We ran HSE06 hybrid DFT on HfMo2 (space group P63/mmc) (r2SCAN structure) and found that its product ρλ of resistivity and mean free path (constant mean free path, along a) is 15.7 ×10⁻¹⁶ Ω m², its product ρλ of resistivity and mean free path (constant mean free path, along c) is 18.1 ×10⁻¹⁶ Ω m² and its product ρλ of resistivity and mean free path (constant mean free path, from the conductivity's mean over directions) is 16.5 ×10⁻¹⁶ Ω m².
When CsCl-type Mg0.5Hg0.5 (r2SCAN structure) is calculated with GGA-PBEsol, the product ρλ of resistivity and mean free path (constant mean free path) is 7.79 ×10⁻¹⁶ Ω m².
When Nb (r2SCAN structure) is calculated with LAK, the product ρλ of resistivity and mean free path (constant mean free path) is 4.02 ×10⁻¹⁶ Ω m².
When Hg2Ca (space group P6/mmm) (r2SCAN structure) is calculated with GGA-PBEsol, the product ρλ of resistivity and mean free path (constant mean free path, along a) is 16.4 ×10⁻¹⁶ Ω m², the product ρλ of resistivity and mean free path (constant mean free path, along c) is 13.4 ×10⁻¹⁶ Ω m² and the product ρλ of resistivity and mean free path (constant mean free path, from the conductivity's mean over directions) is 15.3 ×10⁻¹⁶ Ω m².
When SnAuNa (space group Pnma) (r2SCAN structure, axes b < a < c) is calculated with r2SCAN+SOC, the product ρλ of resistivity and mean free path (constant mean free path, along a) is 40.2 ×10⁻¹⁶ Ω m², the product ρλ of resistivity and mean free path (constant mean free path, along b) is 19.5 ×10⁻¹⁶ Ω m², the product ρλ of resistivity and mean free path (constant mean free path, along c) is 24.7 ×10⁻¹⁶ Ω m² and the product ρλ of resistivity and mean free path (constant mean free path, from the conductivity's mean over directions) is 25.7 ×10⁻¹⁶ Ω m².
When γ-TiCu (space group P4/nmm) is calculated with r2SCAN meta-GGA (remark: not checked against measurements), the product ρλ of resistivity and mean free path (constant mean free path, along a) is 9.80 ×10⁻¹⁶ Ω m², the product ρλ of resistivity and mean free path (constant mean free path, along c) is 16.0 ×10⁻¹⁶ Ω m² and the product ρλ of resistivity and mean free path (constant mean free path, averaged over directions) is 11.3 ×10⁻¹⁶ Ω m².
We ran GGA-PBEsol on RuScGe (space group P-62m) (r2SCAN structure) and found that its product ρλ of resistivity and mean free path (constant mean free path, along a) is 483 ×10⁻¹⁶ Ω m², its product ρλ of resistivity and mean free path (constant mean free path, along c) is 9.19 ×10⁻¹⁶ Ω m² and its product ρλ of resistivity and mean free path (constant mean free path, from the conductivity's mean over directions) is 26.5 ×10⁻¹⁶ Ω m².
When Os3MgB4 (space group Cmcm) (r2SCAN structure, axes a < c < b) is calculated with r2SCAN+SOC, the product ρλ of resistivity and mean free path (constant mean free path, along a) is 16.5 ×10⁻¹⁶ Ω m², the product ρλ of resistivity and mean free path (constant mean free path, along b) is 51.8 ×10⁻¹⁶ Ω m², the product ρλ of resistivity and mean free path (constant mean free path, along c) is 11.2 ×10⁻¹⁶ Ω m² and the product ρλ of resistivity and mean free path (constant mean free path, from the conductivity's mean over directions) is 17.7 ×10⁻¹⁶ Ω m².
We ran LAK on In2Au4K (space group I4/mcm) (r2SCAN structure) and found that its product ρλ of resistivity and mean free path (constant mean free path, along a) is 29.0 ×10⁻¹⁶ Ω m², its product ρλ of resistivity and mean free path (constant mean free path, along c) is 10.4 ×10⁻¹⁶ Ω m² and its product ρλ of resistivity and mean free path (constant mean free path, from the conductivity's mean over directions) is 18.2 ×10⁻¹⁶ Ω m².
When Pt3Si (space group Pnma) (r2SCAN structure, axes c < a < b) is calculated with r2SCAN+SOC, the product ρλ of resistivity and mean free path (constant mean free path, along a) is 48.8 ×10⁻¹⁶ Ω m², the product ρλ of resistivity and mean free path (constant mean free path, along b) is 29.9 ×10⁻¹⁶ Ω m², the product ρλ of resistivity and mean free path (constant mean free path, along c) is 37.6 ×10⁻¹⁶ Ω m² and the product ρλ of resistivity and mean free path (constant mean free path, from the conductivity's mean over directions) is 37.2 ×10⁻¹⁶ Ω m².
When HfBeSi (space group P63/mmc) (r2SCAN structure) is calculated with HSE06 hybrid DFT, the product ρλ of resistivity and mean free path (constant mean free path, along a) is 44.0 ×10⁻¹⁶ Ω m², the product ρλ of resistivity and mean free path (constant mean free path, along c) is 42.3 ×10⁻¹⁶ Ω m² and the product ρλ of resistivity and mean free path (constant mean free path, from the conductivity's mean over directions) is 43.4 ×10⁻¹⁶ Ω m².
When MoPt2 (space group Immm) (r2SCAN structure, axes a < b < c) is calculated with r2SCAN meta-GGA (remark: the lattice has imaginary phonons at 295 K in one or more functionals), the product ρλ of resistivity and mean free path (constant mean free path, along a) is 5.05 ×10⁻¹⁶ Ω m², the product ρλ of resistivity and mean free path (constant mean free path, along b) is 10.7 ×10⁻¹⁶ Ω m², the product ρλ of resistivity and mean free path (constant mean free path, along c) is 15.1 ×10⁻¹⁶ Ω m² and the product ρλ of resistivity and mean free path (constant mean free path, from the conductivity's mean over directions) is 8.40 ×10⁻¹⁶ Ω m².
We ran r2SCAN meta-GGA on PdZr2H2 (space group I4/mmm) (r2SCAN structure) and found that its product ρλ of resistivity and mean free path (constant mean free path, along a) is 9.17 ×10⁻¹⁶ Ω m², its product ρλ of resistivity and mean free path (constant mean free path, along c) is 9.45 ×10⁻¹⁶ Ω m² and its product ρλ of resistivity and mean free path (constant mean free path, from the conductivity's mean over directions) is 9.26 ×10⁻¹⁶ Ω m².
We ran HSE06 hybrid DFT on SnP3 (space group R-3m) (r2SCAN structure) and found that its product ρλ of resistivity and mean free path (constant mean free path, along a) is 33.7 ×10⁻¹⁶ Ω m², its product ρλ of resistivity and mean free path (constant mean free path, along c) is 19.7 ×10⁻¹⁶ Ω m² and its product ρλ of resistivity and mean free path (constant mean free path, from the conductivity's mean over directions) is 27.2 ×10⁻¹⁶ Ω m².
We ran TASK on LuRh3B2 (space group P6/mmm) (remark: not checked against measurements) and found that its product ρλ of resistivity and mean free path (constant mean free path, along a) is 31.5 ×10⁻¹⁶ Ω m², its product ρλ of resistivity and mean free path (constant mean free path, along c) is 5.72 ×10⁻¹⁶ Ω m² and its product ρλ of resistivity and mean free path (constant mean free path, averaged over directions) is 12.6 ×10⁻¹⁶ Ω m².
When InAu2Y2 (space group P4/mbm) (r2SCAN structure) is calculated with HSE06 hybrid DFT, the product ρλ of resistivity and mean free path (constant mean free path, along a) is 28.8 ×10⁻¹⁶ Ω m², the product ρλ of resistivity and mean free path (constant mean free path, along c) is 9.11 ×10⁻¹⁶ Ω m² and the product ρλ of resistivity and mean free path (constant mean free path, from the conductivity's mean over directions) is 16.7 ×10⁻¹⁶ Ω m².
We ran r2SCAN+SOC on NiLuGe (space group Pnma) (r2SCAN structure, axes b < a < c) and found that its product ρλ of resistivity and mean free path (constant mean free path, along a) is 20.0 ×10⁻¹⁶ Ω m², its product ρλ of resistivity and mean free path (constant mean free path, along b) is 10.5 ×10⁻¹⁶ Ω m², its product ρλ of resistivity and mean free path (constant mean free path, along c) is 25.4 ×10⁻¹⁶ Ω m² and its product ρλ of resistivity and mean free path (constant mean free path, from the conductivity's mean over directions) is 16.3 ×10⁻¹⁶ Ω m².
When PtLi (space group P-6m2) (r2SCAN structure) is calculated with LAK, the product ρλ of resistivity and mean free path (constant mean free path, along a) is 7.17 ×10⁻¹⁶ Ω m², the product ρλ of resistivity and mean free path (constant mean free path, along c) is 34.8 ×10⁻¹⁶ Ω m² and the product ρλ of resistivity and mean free path (constant mean free path, from the conductivity's mean over directions) is 9.76 ×10⁻¹⁶ Ω m².
We ran HSE06 hybrid DFT on Heusler Pd2ScAl (space group Fm-3m) (remark: not checked against measurements; the lattice has imaginary phonons at 295 K in one or more functionals) and found that its product ρλ of resistivity and mean free path (constant mean free path) is 9.51 ×10⁻¹⁶ Ω m².
We ran r2SCAN meta-GGA on SnIrHf (space group P-62m) (r2SCAN structure) and found that its product ρλ of resistivity and mean free path (constant mean free path, along a) is 304 ×10⁻¹⁶ Ω m², its product ρλ of resistivity and mean free path (constant mean free path, along c) is 13.4 ×10⁻¹⁶ Ω m² and its product ρλ of resistivity and mean free path (constant mean free path, from the conductivity's mean over directions) is 36.9 ×10⁻¹⁶ Ω m².
We ran r2SCAN meta-GGA on NaTl-type CdLi (r2SCAN structure) and found that its product ρλ of resistivity and mean free path (constant mean free path) is 10.1 ×10⁻¹⁶ Ω m².
We ran LAK on GaPd2La (space group Pnma) (r2SCAN structure, axes c < b < a) and found that its product ρλ of resistivity and mean free path (constant mean free path, along a) is 27.1 ×10⁻¹⁶ Ω m², its product ρλ of resistivity and mean free path (constant mean free path, along b) is 18.7 ×10⁻¹⁶ Ω m², its product ρλ of resistivity and mean free path (constant mean free path, along c) is 27.1 ×10⁻¹⁶ Ω m² and its product ρλ of resistivity and mean free path (constant mean free path, from the conductivity's mean over directions) is 23.6 ×10⁻¹⁶ Ω m².
We ran r2SCAN+SOC on Sn2RhCa (space group Cmcm) (r2SCAN structure, axes a < c < b) and found that its product ρλ of resistivity and mean free path (constant mean free path, along a) is 15.2 ×10⁻¹⁶ Ω m², its product ρλ of resistivity and mean free path (constant mean free path, along b) is 25.2 ×10⁻¹⁶ Ω m², its product ρλ of resistivity and mean free path (constant mean free path, along c) is 20.0 ×10⁻¹⁶ Ω m² and its product ρλ of resistivity and mean free path (constant mean free path, from the conductivity's mean over directions) is 19.3 ×10⁻¹⁶ Ω m².
We ran HSE06 hybrid DFT on In2RhBa (space group Cmcm) (r2SCAN structure, axes a < c < b) and found that its product ρλ of resistivity and mean free path (constant mean free path, along a) is 15.4 ×10⁻¹⁶ Ω m², its product ρλ of resistivity and mean free path (constant mean free path, along b) is 32.1 ×10⁻¹⁶ Ω m², its product ρλ of resistivity and mean free path (constant mean free path, along c) is 18.7 ×10⁻¹⁶ Ω m² and its product ρλ of resistivity and mean free path (constant mean free path, from the conductivity's mean over directions) is 20.0 ×10⁻¹⁶ Ω m².
When Pd5Ba (space group P6/mmm) (r2SCAN structure) is calculated with r2SCAN+SOC, the product ρλ of resistivity and mean free path (constant mean free path, along a) is 14.8 ×10⁻¹⁶ Ω m², the product ρλ of resistivity and mean free path (constant mean free path, along c) is 8.12 ×10⁻¹⁶ Ω m² and the product ρλ of resistivity and mean free path (constant mean free path, from the conductivity's mean over directions) is 11.6 ×10⁻¹⁶ Ω m².
When MoNiP8 (space group P-31c) (r2SCAN structure) is calculated with LAK, the product ρλ of resistivity and mean free path (constant mean free path, along a) is 182 ×10⁻¹⁶ Ω m², the product ρλ of resistivity and mean free path (constant mean free path, along c) is 82.7 ×10⁻¹⁶ Ω m² and the product ρλ of resistivity and mean free path (constant mean free path, from the conductivity's mean over directions) is 130 ×10⁻¹⁶ Ω m².
We ran r2SCAN meta-GGA on Ag2Na (space group Fd-3m) (r2SCAN structure) and found that its product ρλ of resistivity and mean free path (constant mean free path) is 13.7 ×10⁻¹⁶ Ω m².
We ran LAK on Sn2CuLi2 (space group I4_1/amd) (r2SCAN structure) and found that its product ρλ of resistivity and mean free path (constant mean free path, along a) is 15.6 ×10⁻¹⁶ Ω m², its product ρλ of resistivity and mean free path (constant mean free path, along c) is 19.4 ×10⁻¹⁶ Ω m² and its product ρλ of resistivity and mean free path (constant mean free path, from the conductivity's mean over directions) is 16.7 ×10⁻¹⁶ Ω m².
We ran r2SCAN+SOC on Heusler InTiNi2 (r2SCAN structure) (remark: the lattice has imaginary phonons at 295 K in one or more functionals) and found that its product ρλ of resistivity and mean free path (constant mean free path) is 10.4 ×10⁻¹⁶ Ω m².
When HfRuSi (space group P-62m) (r2SCAN structure) is calculated with HSE06 hybrid DFT, the product ρλ of resistivity and mean free path (constant mean free path, along a) is 52.4 ×10⁻¹⁶ Ω m², the product ρλ of resistivity and mean free path (constant mean free path, along c) is 6.72 ×10⁻¹⁶ Ω m² and the product ρλ of resistivity and mean free path (constant mean free path, from the conductivity's mean over directions) is 16.1 ×10⁻¹⁶ Ω m².
We ran GGA-PBEsol on RhLaGe2 (space group Cmcm) (r2SCAN structure, axes c < a < b) and found that its product ρλ of resistivity and mean free path (constant mean free path, along a) is 12.2 ×10⁻¹⁶ Ω m², its product ρλ of resistivity and mean free path (constant mean free path, along b) is 41.8 ×10⁻¹⁶ Ω m², its product ρλ of resistivity and mean free path (constant mean free path, along c) is 10.1 ×10⁻¹⁶ Ω m² and its product ρλ of resistivity and mean free path (constant mean free path, from the conductivity's mean over directions) is 14.6 ×10⁻¹⁶ Ω m².
When Ga8Cu3Lu3 (space group Immm) (r2SCAN structure, axes a < b < c) is calculated with r2SCAN meta-GGA, the product ρλ of resistivity and mean free path (constant mean free path, along a) is 23.3 ×10⁻¹⁶ Ω m², the product ρλ of resistivity and mean free path (constant mean free path, along b) is 21.1 ×10⁻¹⁶ Ω m², the product ρλ of resistivity and mean free path (constant mean free path, along c) is 33.4 ×10⁻¹⁶ Ω m² and the product ρλ of resistivity and mean free path (constant mean free path, from the conductivity's mean over directions) is 25.0 ×10⁻¹⁶ Ω m².